DFT results

crystal; space group; case; method; remark; result
monoclinic hafnium oxide; P21/c; nearest-neighbor N_O–Vac_O pair, charge -1, on the O site with 4 Hf at 2.14 to 2.25 Å, atom: Hf with 5 O at 2.06 to 2.23 Å and 1 N at 2.14 Å, 2.1 Å from the defect; HSE06 ΔSCF on r²SCAN geometries; "such values missed their lab check, which had only other elements; the frozen core may make Hf's shifts 10 to 20% too large"; Hf 4f BE shift vs. pristine crystal -1.18 eV
HfSiO4; I41/amd; vacancy of Hf, charge -2, atom: Hf with 7 O at 1.96 to 2.22 Å, 3.6 Å from the defect; r²SCAN ΔSCF; "such values missed their lab check, which had only other elements; the frozen core may make Hf's shifts 10 to 20% too large"; "Hf 4f BE shift vs. pristine crystal -0.73 eV; initial-state contribution to the Hf 4f core-level shift relative to the perfect crystal -0.79 eV; screening contribution to the Hf 4f binding-energy shift with respect to the pristine crystal 0.06 eV"